{"compound": "CrIrZn4", "space_group": "C2/m, no. 12", "method": "r2SCAN", "remark": "not the ground state", "vL (polycrystal) [km/s]": 4.931, "polycrystalline transverse sound velocity [km/s]": 2.751, "Debye temperature from elastic wave velocities [K]": 380.3}
{"compound": "Na2HgMnCl6", "space_group": "R3, no. 146", "method": "DD-r²SCANH", "theoretical bandgap energy [eV]": 3.5}
{"compound": "InAlB2N4", "space_group": "P3m1, no. 156", "method": "HSE03", "strong-absorption edge at α = 10 × 10⁴ cm⁻¹ [eV]": 4.237, "reflectance (589 nm) [%]": 16.81, "refractive index at 589 nm": 2.372, "extinction coefficient κ (λ = 589 nm)": 0.185, "refractive index at 193 nm": 2.634, "extinction coefficient κ (λ = 193 nm)": 0.607}
{"compound": "Pt3PdGe4", "space_group": "Pm, no. 6", "method": "r2SCAN", "average volume per atom [A^3/atom]": 16}
{"compound": "Mg2Cd2SSe2Te", "space_group": "Amm2, no. 38", "method": "PBEsol", "theoretical bandgap energy [eV]": 1.0}
{"compound": "HgTe", "space_group": "F-43m", "method": "RPA@r²SCAN", "remark": "doubtful: it includes the strain energy of another functional's geometry", "formation energy [eV/atom]": -0.1, "experiment": "formation enthalpy -7.6 kcal/mol (298 K)"}
{"compound": "tetragonal SrHfO3", "space_group": "I4/mcm, no. 140", "system": "+1.5% axial strain in the [110] direction", "method": "LDA", "remark": "doubtful", "hole effective mass (harmonic mean over directions) [m_0]": 2.422}
{"compound": "Co6PtGe4", "space_group": "P3m1, no. 156", "system": "+3% (0001) biaxial strain", "method": "PBEsol", "out-of-plane strain normal to (0001) [%]": -3.297}
{"compound": "CrBiTe2", "space_group": "R-3m, no. 166", "system": "at 4.5 GPa", "method": "PBEsol+DMFT", "largest screened d-shell local moment in the paramagnetic phase [μ_B]": 2.928, "maximum instantaneous local moment of a d shell [μ_B]": 3.224}
{"compound": "Nb3Ga2", "space_group": "P4/mbm, no. 127", "system": "fixed Hf3Ga2 cell", "method": "HSE03", "theoretical bandgap energy [eV]": 0.0}
{"compound": "Co2Pd3Ni2", "space_group": "R3m, no. 160", "method": "EAM (force field)", "average volume per atom [A^3/atom]": 13}
{"compound": "Cd5Zn2Se3Te4", "space_group": "R3m", "method": "MACE-MPA-0 (machine-learned potential)", "formation energy [eV/atom]": -0.5}
{"compound": "C8H21NO4Te", "space_group": "P-1, no. 2", "method": "SevenNet-l3i5+D3(BJ) (machine-learned potential)", "formation energy [eV/atom]": -0.4}
{"compound": "Ba2SrHgO4", "space_group": "P2/m", "method": "PET-OMat-S (machine-learned potential)", "average volume per atom [A^3/atom]": 20}
{"compound": "Y4GeBiSe2", "space_group": "Imma", "system": "-3% biaxial strain in the (001) plane", "method": "r2SCAN", "maximum distance from Y to its first-shell neighbors [Å]": 3.148, "out-of-plane strain normal to (001) [%]": 1.055}
{"compound": "BaSrGeAs2", "space_group": "P21", "system": "+1.5% biaxial strain in the (001) plane, other dimensions held", "method": "r2SCAN", "mean nearest-neighbour distance [Å]": 2.732, "minimum first-shell distance around Ba [Å]": 3.272, "maximum distance from Ba to its first-shell neighbors [Å]": 3.846}
{"compound": "C6H18Si2Se", "space_group": "C2/c, no. 15", "method": "r²SCAN+rVV10", "average volume per atom [A^3/atom]": 10}
{"compound": "NbRh2Zn", "space_group": "I4/mmm", "system": "+5.4% shear strain between [001] and [110]", "method": "r2SCAN", "density of states within about 0.2 eV of the Fermi energy [states/eV per atom]": 0.359, "average band velocity magnitude at EF [10⁵ m/s]": 5.747, "strain energy Es [meV atom⁻¹]": 14.42, "tangential stress [GPa]": 5.831}
{"compound": "L21 FeCo2Ge", "system": "-3% (110) biaxial strain", "method": "SOGGA", "magnetic moment per atom [μ_B/atom]": 1.3, "experiment": "unstrained FeCo2Ge (Heusler, Fm-3m): saturation moment per atom 1.48 μB"}
{"compound": "C6H18SSi2", "space_group": "C2/c, no. 15", "system": "at 6 GPa", "method": "r²SCAN+D3(BJ)", "theoretical direct band gap [eV]": 5.215}
{"compound": "CsBiF4", "space_group": "C2, no. 5", "method": "HSE06", "remark": "doubtful: it relaxed to a cell whose proportions differ from the given one's by over 8%", "effective mass of electrons [m_0]": 1.25}
{"compound": "Cd5SSeTe3", "space_group": "R3m, no. 160", "system": "+1.5% (0001) biaxial strain", "method": "LDA", "remark": "doubtful: the gap is so narrow that the bands may be crossed or inverted", "theoretical direct band gap [eV]": 0.116}
{"compound": "Ga5N2P2As", "space_group": "Imm2", "method": "HSE06", "effective mass of electrons [m_0]": 0.13}
{"compound": "Ir2NiCu2Al5", "space_group": "Cm, no. 8", "system": "-1.5% (010) biaxial strain", "method": "r2SCAN", "cell parameter a [Å]": 11.78, "unit-cell edge length b [Å]": 4.174, "c-axis length [Å]": 6.776, "density [g/cc]": 8.408, "mean nearest-neighbour distance [Å]": 2.432, "minimum first-shell distance around Cu [Å]": 2.433}
{"compound": "USSe", "space_group": "Pnma", "method": "r2SCAN", "maximum site-projected spin moment [μ_B]": 1.926}
{"compound": "orthorhombic MgSiN2", "space_group": "Pna2_1, no. 33", "system": "+0.8% axial strain in the [001] direction", "method": "PBEsol", "theoretical bandgap energy [eV]": 4.0, "experiment": "unstrained MgSiN2 (Pna21): band gap 5.6 eV (X-ray emission and absorption)"}
{"compound": "KAg3HfTe4", "space_group": "P-43m, no. 215", "method": "AM05", "effective mass of electrons [m_0]": 0.34}
{"compound": "Pb4SnS2Se3", "space_group": "R-3m, no. 166", "method": "PET-OMat-S (machine-learned potential)", "remark": "without LO-TO splitting", "ω_max(Γ) [cm-1]": 212}
{"compound": "Zr6AuSn", "space_group": "Pm-3, no. 200", "method": "PBEsol", "remark": "without LO-TO splitting", "ω_max(Γ) [cm-1]": 257}
{"compound": "Ba2HfGeO6", "space_group": "P4/mmm", "system": "-2% uniaxial strain along [100]", "method": "PBEsol", "strain energy Es [meV atom⁻¹]": 4.708, "uniaxial tensile stress (negative in compression) [GPa]": -5.880}
{"compound": "La3Ru2Al3", "space_group": "C2/m", "method": "r2SCAN", "formation energy [eV/atom]": -0.5}
{"compound": "CuAl2-type Cr2B", "system": "-1% (001) biaxial strain", "method": "r²SCAN+rVV10", "density of states within about 0.2 eV of the Fermi energy [states/eV per atom]": 0.719, "strain energy Es [meV atom⁻¹]": 3.417, "avg. in-plane stress (+ = tension) [GPa]": -6.144}